First-principles data

In2AlP2Sb in P3m1, #156 was studied in DFT (PBE), where its formation energy equals -0.21 eV per atom.
D022 MoAl3 was studied in DFT (PBEsol), where its formation energy equals -0.25 eV per atom.
Ta3SbS10 in Pmm2 was studied in SevenNet-l3i5 (machine-learned potential) (remark: doubtful: it relaxed to a cell whose proportions differ from the given one's by over 8%), where its formation energy equals -0.45 eV per atom.
Within DFT (PBEsol), PbSn3Se8 in Cmmm is found to have a formation energy of -0.07 eV per atom.
Within SevenNet-l3i5 (machine-learned potential), HfZrN2 in C2/m (C2/m order with 50% unlike pairs) is found to have a formation energy of -1.76 eV per atom.
TiWRh2 in P4/mmm was studied in DFT (PBEsol), where its formation energy equals -0.42 eV per atom.
Within MACE-MPA-0 (machine-learned potential), ordered Ta0.5Nb0.5N in Pc, #7 is found to have a formation energy of -0.99 eV per atom.
Within DFT (PBEsol), iridium platinum nickel silicide (Ir2PtNiSi4) in Pm, #6 is found to have a formation energy of -0.72 eV per atom.
Within r²SCAN+D3(BJ), Ge4Si5C3 in P3m1, #156 is found to have a formation energy of 0.74 eV per atom.
Within MACE-MPA-0 (machine-learned potential), Ca2FeMoBi4 intermetallic in P-4m2, #115 is found to have a formation energy of -0.07 eV per atom.
Within DFT (PBE), lutetium nickel germanide (Lu3Ni2Ge2) in Pbcm, #57 is found to have a formation energy of -0.73 eV per atom.
Within DFT (PBEsol), AgGaOS in R3m is found to have a formation energy of -0.64 eV per atom.
Zr2V intermetallic in P-6m2, #187 was studied in DFT (PBEsol), where its formation energy equals 0.26 eV per atom.
Within PET-OMAD-S (machine-learned potential), InP (indium(III) phosphide) in P63/mmc, #194 is found to have a formation energy of 0.04 eV per atom. In the lab, InP (F-43m) shows a formation enthalpy of -88.7 kJ/mol, or -0.46 eV/atom (298 K).
MgSnN2 in P-4m2 was studied in revPBE (remark: doubtful: it includes the strain energy of another functional's geometry), where its formation energy equals -0.19 eV per atom.
ordered Cd0.5Zn0.5O in Cmmm, #65 was studied in rSCAN (remark: doubtful: it includes the strain energy of another functional's geometry), where its formation energy equals -1.39 eV per atom.